Task: estimate the r²SCAN result for La₂Mn₃O₉ (C2/m).
Answer: magnetic moment per atom 0.0 μ_B/atom

Q: What does r2SCAN+rVV10 give for the (101) surface of Sr2CdWO6 (P21/c) (remark: perhaps lowered by a distortion)?
A: The surface formation energy is 1.3 J/m^2.

Q: What does r²SCAN give for the (011̄2) surface of BaO₅Sr₄ (R3̄m) (remark: about 0.8 eV more on a face of like energy)?
A: The ionisation energy I at the semilocal level is 2.64 eV and the depth of the conduction band minimum below the vacuum level in semilocal DFT is -0.48 eV.

Q: What does r²SCAN give for Ca₂Li₄MgN₆Si₂ (C2/m)?
A: The magnetic moment per atom is 0.0 μ_B/atom.

Task: estimate the r2SCAN+rVV10 result for the (211) surface of Mg2SiO4 (Fd-3m).
Answer: surface formation energy 2.0 J/m^2

Q: What does r2SCAN+rVV10 give for AsBi₁₂O₂₀ (I23)?
A: The G is 33 GPa and the Young's modulus is 83 GPa.

Task: estimate the r2SCAN+U+rVV10 result for F₁₅Mn₂Ti₂ (P2₁).
Answer: mean atomic volume 15 A^3/atom

Task: estimate the r²SCAN result for the (0 0 1) surface of VW (Cmmm).
Answer: surface formation energy 3.1 J/m^2

Task: estimate the r²SCAN result for NiCuAu6In (P1).
Answer: mass density 15.88 g/cc, E_compound − E_competing phases 56 meV atom⁻¹, cohesion energy 3.52 eV atom⁻¹ and DOS at EF 0.32 per eV per atom

Task: estimate the r2SCAN+rVV10 result for HgBe7Te8 (R3m).
Answer: mass density 5.59 g/cc, E_compound − E_competing phases 38 meV atom⁻¹ and cohesion energy 3.37 eV atom⁻¹

Q: What does r²SCAN give for ScInI6 (R3)?
A: The calculated VBM–CBM gap is 1.9 eV.

Q: What does HSE06 give for CuO₉V₃ (C2/c)?
A: The calculated VBM–CBM gap is 2.2 eV.

Task: estimate the rev-vdW-DF2 result for Ac₄I₄O₃ (Pmm2).
Answer: magnetic moment per atom 0.0 μ_B/atom

Task: estimate the r2SCAN+rVV10 result for the (1 0 2) surface of Cd₃Te₄Zn (I4̄2m).
Answer: surface formation energy 0.4 J/m^2

Q: What does LDA give for Ir₂Pd (P3̄m1)?
A: The mean atomic volume is 14 A^3/atom.

Task: estimate the r²SCAN result for the (1 1 2̄) surface of GaO₉V₃ (C2/c) (remark: perhaps lowered by a distortion).
Answer: surface formation energy 0.8 J/m^2

Task: estimate the r²SCAN result for CsSi₂Te₂Y₂ (P3̄m1).
Answer: mean atomic volume 30 A^3/atom

Q: What does the study of a defect in HSE06 (with r2SCAN's lattice and size correction) give for a H interstitial (Hᵢ) in Al₄As₆Ga₃Sb (Imm2)?
A: The HSE06 donor ionization energy is 1.05 eV, the EA − E_VBM of the defect (HSE06) is 0.35 eV, the HSE06-calculated depth ΔE of the deepest defect level from the closer of Ec and Ev is 0.35 eV and the HSE06 formation energy of H_i⁺ at the VBM (H₂ gas reference) is 1.68 eV.

Task: estimate the HSE06 result for CuGdKO₆W (P2₁/m).
Answer: magnetic moment per atom 0.0 μ_B/atom

Q: What does r²SCAN give for BC₁₆Ga₁₅V₄₈ (Pmm2)?
A: The G is 98 GPa and the Young's modulus is 252 GPa.

Task: estimate the r2SCAN+rVV10 result for Hg2PdAu2F18 (P-3).
Answer: mass density 6.53 g/cc, E_compound − E_competing phases 16 meV atom⁻¹ and cohesion energy 2.59 eV atom⁻¹

Q: What does r²SCAN give for Ca₂O₆PbZr (R3̄)?
A: The mass density is 5.61 g/cc, the E_compound − E_competing phases is 12 meV atom⁻¹ and the cohesion energy is 5.74 eV atom⁻¹.

Q: What does r²SCAN give for the (2 2 1) surface of Co₃Ni (Pm3̄m)?
A: The WF is 4.6 eV.

Task: estimate the r²SCAN result for the (1 0 0) surface of CCaN₃Th₃ (Pm3̄m) (remark: on the CaThN2 side of (100), next to N and Th).
Answer: final-state energy for H₂ dissociation onto adjacent sites (r2SCAN) -0.27 eV